First-principles data

crystal & symmetry & system & theory & remark & result \\
\hline
nickel aluminum oxide (NiAl$_2$O$_4$) & I4$_1$/amd & O-site Cl, 1 out of 16 & LDA & - & density of states within about 0.4 eV of the Fermi energy 0.452 states/eV per atom; spin polarisation near the Fermi level -92.10 %; total spin moment per cell 6.991 μ_B; largest local spin magnetic moment μ$_{spin}$ 1.489 μ_B \\
Al$_5$InSr$_4$Ba & P$\bar{6}$m2 & - & r²SCAN+D3(BJ)-ATM+SOC & - & density of states within about 0.4 eV of the Fermi energy 0.549 states/eV per atom \\
Y4BiAsTe2 & P2/m & neutral As vacancy, 32-atom cell & MGGAC & - & density of states within about 0.4 eV of the Fermi energy 0.436 states/eV per atom \\
TiNb2N3 & P-6m2 & - & HSEsol & - & density of states within about 0.4 eV of the Fermi energy 0.298 states/eV per atom \\
Nb$_2$TaGe$_6$ & C222 & Ge-site Bi (next to 5 Ge, 2 Nb and 3 Ta), 16.7% Bi-doped & LDA & - & density of states within about 0.4 eV of the Fermi energy 0.403 states/eV per atom \\
W$_3$O$_8$ & P2/c & W-site Ta (site 1 of 2), 1 out of 12 & r²SCAN+D3(BJ)-ATM & - & density of states within about 0.4 eV of the Fermi energy 0.372 states/eV per atom \\
RuRh2NiAl4 & Amm2 & - & SOGGA & - & density of states within about 0.4 eV of the Fermi energy 0.323 states/eV per atom \\
CuPd$_7$ & Fm$\bar{3}$m & neutral Pd vacancy (next to 12 Pd), calculated in a cell of 32 atoms & r2SCAN & doubtful & density of states within about 0.4 eV of the Fermi energy 1.284 states/eV per atom \\
AlTaMg$_2$B$_8$ & P6/mmm & - & v2-sregTM & - & density of states within about 0.4 eV of the Fermi energy 0.155 states/eV per atom \\
Ta5Nb3C8 & R-3m & - & BEEF-vdW & - & density of states within about 0.4 eV of the Fermi energy 0.343 states/eV per atom \\
ZnCo$_2$Zr & Fm$\bar{3}$m & Co-site Mn, 1 out of 16 & optPBE-vdW & - & density of states within about 0.4 eV of the Fermi energy 0.622 states/eV per atom; spin polarisation near the Fermi level -15.62 %; total spin moment per cell 1.579 μ_B; largest local spin magnetic moment μ$_{spin}$ 2.116 μ_B \\
ZrWTi3C5 & R3m & neutral W-on-Zr antisite, 40-atom cell & TM & - & density of states within about 0.4 eV of the Fermi energy 0.294 states/eV per atom \\
GdCuCd & P31m & Zn substituting for Cu (6-fold site), 1 in 9 & PBEsol & - & density of states within about 0.4 eV of the Fermi energy 0.951 states/eV per atom; spin polarisation near the Fermi level -20.55 %; largest local spin magnetic moment μ$_{spin}$ 7.033 μ_B \\
Sn$_8$Ru & P$\bar{6}$2m & - & HISS & - & density of states within about 0.4 eV of the Fermi energy 0.441 states/eV per atom \\
Ir$_3$B$_2$ & Fdd2 & - & rev-vdW-DF2 & - & density of states within about 0.4 eV of the Fermi energy 0.583 states/eV per atom \\
L10 PtCo & P4/mmm & Pt-site In, 25% In-doped & HSE03 & - & density of states within about 0.4 eV of the Fermi energy 0.362 states/eV per atom; spin polarisation near the Fermi level -41.88 %; total spin moment per cell 9.191 μ_B; largest local spin magnetic moment μ$_{spin}$ 2.313 μ_B \\
Ti$_2$NbSi$_2$C$_5$ & P3m1 & - & r2SCAN & - & density of states within about 0.4 eV of the Fermi energy 0.310 states/eV per atom \\
In$_2$Zn$_3$Ge$_3$N$_8$ & Cmm2 & neutral antisite Zn on the Ge sublattice (site 1 of 2), calculated in a cell of 32 atoms & HSE06 & - & density of states within about 0.4 eV of the Fermi energy 0.178 states/eV per atom \\
In5GaN4As2 & Cm & neutral In vacancy (site 2 of 5), 24-atom cell & PBEsol & doubtful: it relaxed to a cell whose proportions differ from the given one's by over 8% & density of states within about 0.4 eV of the Fermi energy 0.186 states/eV per atom \\
In$_2$Zn$_2$Au$_4$Ca$_3$ & P$\bar{3}$m1 & - & HSE06 & - & density of states within about 0.4 eV of the Fermi energy 0.384 states/eV per atom \\
GaY$_6$Te$_5$ & C2/m & - & LDA & - & density of states within about 0.4 eV of the Fermi energy 0.440 states/eV per atom \\
Zn$_2$Pd$_9$W & P4/mmm & Pd-site Au (site 3 of 4), 11.1% Au-doped & r2SCAN & - & density of states within about 0.4 eV of the Fermi energy 0.464 states/eV per atom \\
ScHfN2 & P63/mmc & neutral N vacancy, 32-atom cell & vdW-DF & - & density of states within about 0.4 eV of the Fermi energy 0.295 states/eV per atom \\
WV$_3$ & Fm$\bar{3}$m & neutral H in an interstitial position, calculated in a cell of 32 atoms & r²SCAN+SOC & - & density of states within about 0.4 eV of the Fermi energy 1.235 states/eV per atom \\
AlAg$_7$ & P$\bar{1}$ & - & rMS-RPBEl & - & density of states within about 0.4 eV of the Fermi energy 0.273 states/eV per atom \\
Mg8LaAg4 & I4/mmm & Pb substituting for Ag, 12.5% Pb & r²SCAN+rVV10 & - & density of states within about 0.4 eV of the Fermi energy 0.435 states/eV per atom \\
Hf$_5$Se$_4$ & I4/m & - & BEEF-vdW & - & density of states within about 0.4 eV of the Fermi energy 0.508 states/eV per atom \\
iridium dioxide (IrO$_2$) & Pa$\bar{3}$ & - & HSE06 & - & density of states within about 0.4 eV of the Fermi energy 0.533 states/eV per atom \\
TaSn2S3Te2Se & Cm & - & rev-vdW-DF2 & - & density of states within about 0.4 eV of the Fermi energy 0.402 states/eV per atom; alloy formation enthalpy from the Cm parent compounds TaSn$_2$S$_3$Se$_3$ and TaSn$_2$S$_3$Te$_3$ -5.516 meV atom⁻¹ \\
GaAg$_3$Te$_4$ & I$\bar{4}$2m & - & SOGGA & - & density of states within about 0.4 eV of the Fermi energy 0.578 states/eV per atom \\
Ge$_8$Si$_5$C$_3$ & Cm & neutral C vacancy (site 1 of 3), calculated in a cell of 48 atoms & HSE12s & - & density of states within about 0.4 eV of the Fermi energy 0.136 states/eV per atom \\
Au2Zn2In & P4/mbm & neutral In vacancy, 30-atom cell & r2SCAN & - & density of states within about 0.4 eV of the Fermi energy 0.284 states/eV per atom \\